First-principles data

Crystal, Space group, Method, Result
ZnPtYb, #62, DFT (r2SCAN), electric field gradient V_zz at Zn -2.53 ×10²¹ V/m²; (V_xx − V_yy)/V_zz at the Zn site 0.77; abs(C_Q) for Zn 7.48 MHz; highest pure quadrupole resonance frequency of zinc 2.05 MHz
TeO3, #182, DFT (r2SCAN), electric field gradient V_zz at Te -4.92 ×10²¹ V/m²; (V_xx − V_yy)/V_zz at the Te site 0.00; electric field gradient V_zz at O 16.9 ×10²¹ V/m²; (V_xx − V_yy)/V_zz at the O site 0.58; abs(C_Q) for O 10.5 MHz; highest pure quadrupole resonance frequency of oxygen 2.97 MHz
Ni2Y2Si3, #63, DFT (r2SCAN), electric field gradient V_zz at Ni -2.70 ×10²¹ V/m²; (V_xx − V_yy)/V_zz at the Ni site 0.38; abs(C_Q) for Ni 10.6 MHz; highest pure quadrupole resonance frequency of nickel 5.42 MHz
SnGa3In4Ba2, #115, DFT (r2SCAN), electric field gradient V_zz at Ba 2.40 ×10²¹ V/m²; (V_xx − V_yy)/V_zz at the Ba site 0.39; abs(C_Q) for Ba 13.7 MHz; highest pure quadrupole resonance frequency of barium 7.00 MHz; electric field gradient V_zz at Sn -13.2 ×10²¹ V/m²; (V_xx − V_yy)/V_zz at the Sn site 0.00
zircon-type YAsO4, I41/amd, DFT (r2SCAN), electric field gradient V_zz at Y 0.013 ×10²¹ V/m²; (V_xx − V_yy)/V_zz at the Y site 0.00; electric field gradient V_zz at As -3.61 ×10²¹ V/m²; (V_xx − V_yy)/V_zz at the As site 0.00; abs(C_Q) for As 27.2 MHz; highest pure quadrupole resonance frequency of arsenic 13.6 MHz
Zn2Mg7Ca3, #166, DFT (r2SCAN), electric field gradient V_zz at Zn -3.51 ×10²¹ V/m²; (V_xx − V_yy)/V_zz at the Zn site 0.00; abs(C_Q) for Zn 10.4 MHz; highest pure quadrupole resonance frequency of zinc 3.11 MHz
ScPdGa5, P4/mmm, DFT (r2SCAN), electric field gradient V_zz at Sc -1.06 ×10²¹ V/m²; (V_xx − V_yy)/V_zz at the Sc site 0.00; abs(C_Q) for Sc 5.64 MHz; highest pure quadrupole resonance frequency of scandium 1.21 MHz; electric field gradient V_zz at Pd -0.29 ×10²¹ V/m²; (V_xx − V_yy)/V_zz at the Pd site 0.00
Al3Ag2La2, #63, DFT (r2SCAN), electric field gradient V_zz at Ag -5.11 ×10²¹ V/m²; (V_xx − V_yy)/V_zz at the Ag site 0.16
Sn3Pd4LaSr2, #115, DFT (r2SCAN), electric field gradient V_zz at Sr 1.98 ×10²¹ V/m²; (V_xx − V_yy)/V_zz at the Sr site 0.03; abs(C_Q) for Sr 14.6 MHz; highest pure quadrupole resonance frequency of strontium 2.43 MHz; electric field gradient V_zz at La 22.3 ×10²¹ V/m²; (V_xx − V_yy)/V_zz at the La site 0.00
Y6Cu2S, P21/c, DFT (r2SCAN), electric field gradient V_zz at Cu 4.38 ×10²¹ V/m²; (V_xx − V_yy)/V_zz at the Cu site 0.61; abs(C_Q) for Cu 23.3 MHz; highest pure quadrupole resonance frequency of copper 12.4 MHz; electric field gradient V_zz at S -0.67 ×10²¹ V/m²; (V_xx − V_yy)/V_zz at the S site 0.88
Al2Pd2Mg, #164, DFT (r2SCAN), electric field gradient V_zz at Mg 2.51 ×10²¹ V/m²; (V_xx − V_yy)/V_zz at the Mg site 0.00; abs(C_Q) for Mg 12.1 MHz; highest pure quadrupole resonance frequency of magnesium 3.62 MHz; electric field gradient V_zz at Pd -3.62 ×10²¹ V/m²; (V_xx − V_yy)/V_zz at the Pd site 0.00
TlKGeF6, #149, DFT (r2SCAN), electric field gradient V_zz at K 3.03 ×10²¹ V/m²; (V_xx − V_yy)/V_zz at the K site 0.00; abs(C_Q) for K 4.42 MHz; highest pure quadrupole resonance frequency of potassium 2.21 MHz; electric field gradient V_zz at Tl 1.11 ×10²¹ V/m²; (V_xx − V_yy)/V_zz at the Tl site 0.00
YFeSn3, Cmmm, DFT (r2SCAN), electric field gradient V_zz at Y 2.29 ×10²¹ V/m²; (V_xx − V_yy)/V_zz at the Y site 0.33; electric field gradient V_zz at Fe 1.93 ×10²¹ V/m²; (V_xx − V_yy)/V_zz at the Fe site 0.19
CrGa2Te4, #164, r2SCAN+rVV10, electric field gradient V_zz at Ga -2.99 ×10²¹ V/m²; (V_xx − V_yy)/V_zz at the Ga site 0.00; abs(C_Q) for Ga 12.4 MHz; highest pure quadrupole resonance frequency of gallium 6.19 MHz; electric field gradient V_zz at Cr 0.34 ×10²¹ V/m²; (V_xx − V_yy)/V_zz at the Cr site 0.00
VPb2O2F5, #2, DFT (r2SCAN), electric field gradient V_zz at V -6.11 ×10²¹ V/m²; (V_xx − V_yy)/V_zz at the V site 0.46; abs(C_Q) for V 7.68 MHz; highest pure quadrupole resonance frequency of vanadium 1.61 MHz
Zn3MoN4, Pmn21, DFT (r2SCAN), electric field gradient V_zz at Mo 1.13 ×10²¹ V/m²; (V_xx − V_yy)/V_zz at the Mo site 0.23; abs(C_Q) for Mo 0.599 MHz; highest pure quadrupole resonance frequency of molybdenum 0.178 MHz
TaNbSe, P4/nmm, r2SCAN+rVV10, electric field gradient V_zz at Ta 15.2 ×10²¹ V/m²; (V_xx − V_yy)/V_zz at the Ta site 0.00; abs(C_Q) for Ta 1165 MHz; highest pure quadrupole resonance frequency of tantalum 250 MHz; electric field gradient V_zz at Nb 0.61 ×10²¹ V/m²; (V_xx − V_yy)/V_zz at the Nb site 0.00
Ag6Se2ClF, R3, DFT (r2SCAN), electric field gradient V_zz at Cl -4.10 ×10²¹ V/m²; (V_xx − V_yy)/V_zz at the Cl site 0.00; abs(C_Q) for Cl 8.11 MHz; highest pure quadrupole resonance frequency of chlorine 4.05 MHz; electric field gradient V_zz at F 4.99 ×10²¹ V/m²; (V_xx − V_yy)/V_zz at the F site 0.00
AuScY2, #44, DFT (r2SCAN), electric field gradient V_zz at Sc 3.99 ×10²¹ V/m²; (V_xx − V_yy)/V_zz at the Sc site 0.13; abs(C_Q) for Sc 21.2 MHz; highest pure quadrupole resonance frequency of scandium 4.54 MHz
NpY2Na3S6, #12, DFT (r2SCAN), electric field gradient V_zz at Y 1.43 ×10²¹ V/m²; (V_xx − V_yy)/V_zz at the Y site 0.23
Al3PtLa2, #166, DFT (r2SCAN), electric field gradient V_zz at La 6.73 ×10²¹ V/m²; (V_xx − V_yy)/V_zz at the La site 0.00; abs(C_Q) for La 33.5 MHz; highest pure quadrupole resonance frequency of lanthanum 7.18 MHz; electric field gradient V_zz at Al 1.34 ×10²¹ V/m²; (V_xx − V_yy)/V_zz at the Al site 0.01
Rh4Y3B4C3, #139, DFT (r2SCAN), electric field gradient V_zz at Rh 9.37 ×10²¹ V/m²; (V_xx − V_yy)/V_zz at the Rh site 0.03
CoLa2Ba2Te2O12, #148, r2SCAN+U, electric field gradient V_zz at Ba 7.15 ×10²¹ V/m²; (V_xx − V_yy)/V_zz at the Ba site 0.00; abs(C_Q) for Ba 40.8 MHz; highest pure quadrupole resonance frequency of barium 20.4 MHz; electric field gradient V_zz at La -3.29 ×10²¹ V/m²; (V_xx − V_yy)/V_zz at the La site 0.00
HgNaCsSe2, #67, r2SCAN+rVV10, electric field gradient V_zz at Cs -1.51 ×10²¹ V/m²; (V_xx − V_yy)/V_zz at the Cs site 0.15; abs(C_Q) for Cs 0.125 MHz; highest pure quadrupole resonance frequency of cesium 0.027 MHz; electric field gradient V_zz at Na -0.37 ×10²¹ V/m²; (V_xx − V_yy)/V_zz at the Na site 0.73
Ni4Zr2ScGe2Si2, #71, DFT (r2SCAN), electric field gradient V_zz at Ge 8.66 ×10²¹ V/m²; (V_xx − V_yy)/V_zz at the Ge site 0.10; abs(C_Q) for Ge 41.0 MHz; highest pure quadrupole resonance frequency of germanium 6.84 MHz; electric field gradient V_zz at Si -2.13 ×10²¹ V/m²; (V_xx − V_yy)/V_zz at the Si site 0.01
Na2Fe(SO4)2·4H2O, #14, r2SCAN+U, electric field gradient V_zz at S -1.12 ×10²¹ V/m²; (V_xx − V_yy)/V_zz at the S site 0.17; abs(C_Q) for S 1.88 MHz; highest pure quadrupole resonance frequency of sulfur 0.942 MHz
IrRhCa2Sb2, #72, DFT (r2SCAN), electric field gradient V_zz at Ca -1.19 ×10²¹ V/m²; (V_xx − V_yy)/V_zz at the Ca site 0.06; abs(C_Q) for Ca 1.17 MHz; highest pure quadrupole resonance frequency of calcium 0.251 MHz; electric field gradient V_zz at Rh 3.02 ×10²¹ V/m²; (V_xx − V_yy)/V_zz at the Rh site 0.79
Ho2Au2Sn, P42/mnm, DFT (r2SCAN), electric field gradient V_zz at Sn 4.18 ×10²¹ V/m²; (V_xx − V_yy)/V_zz at the Sn site 0.00
InAcIO6, #149, DFT (r2SCAN), electric field gradient V_zz at I 1.28 ×10²¹ V/m²; (V_xx − V_yy)/V_zz at the I site 0.00; abs(C_Q) for I 21.2 MHz; highest pure quadrupole resonance frequency of iodine 6.37 MHz; electric field gradient V_zz at O 10.6 ×10²¹ V/m²; (V_xx − V_yy)/V_zz at the O site 0.49
Sn3Zr5Mg, #193, DFT (r2SCAN), electric field gradient V_zz at Mg -1.54 ×10²¹ V/m²; (V_xx − V_yy)/V_zz at the Mg site 0.00; abs(C_Q) for Mg 7.43 MHz; highest pure quadrupole resonance frequency of magnesium 2.23 MHz; electric field gradient V_zz at Sn -6.72 ×10²¹ V/m²; (V_xx − V_yy)/V_zz at the Sn site 0.57
Pt2As, #12, DFT (r2SCAN), electric field gradient V_zz at As -3.39 ×10²¹ V/m²; (V_xx − V_yy)/V_zz at the As site 0.75; abs(C_Q) for As 25.5 MHz; highest pure quadrupole resonance frequency of arsenic 13.9 MHz
InFeLa3S7, #173, DFT (r2SCAN), electric field gradient V_zz at La -10.7 ×10²¹ V/m²; (V_xx − V_yy)/V_zz at the La site 0.84; abs(C_Q) for La 53.3 MHz; highest pure quadrupole resonance frequency of lanthanum 10.6 MHz; electric field gradient V_zz at Fe 15.6 ×10²¹ V/m²; (V_xx − V_yy)/V_zz at the Fe site 0.10